Computed values

AlN, substitutional Ti impurity at the Al site paired with H at an interstitial site, charge +1, spin 1/2, about Cs symmetry, nucleus: Al with 4 N at 1.87 to 1.89 Å, 3.16 Å from the atom with the most spin, mean of 2 alike by PBEsol on HSE06 geometries (remark: this charge is never the stable one) -> ²⁷Al quadrupolar coupling constant -2.23 MHz, N↑ − N↓ in the atom's Voronoi cell 0.005 electrons
α-Al2O3 (R-3c, rhombohedral), substitutional C impurity at the O site paired with a substitutional Ge impurity at the Al site, charge +1, spin 1, about C1 symmetry, nucleus: Al with 5 O at 1.84 to 1.97 Å and 1 C at 1.98 Å, 1.98 Å from the atom with the most spin by DD-PBE0 on HSE06 geometries -> ²⁷Al quadrupolar coupling constant -5.22 MHz, N↑ − N↓ in the atom's Voronoi cell 0.046 electrons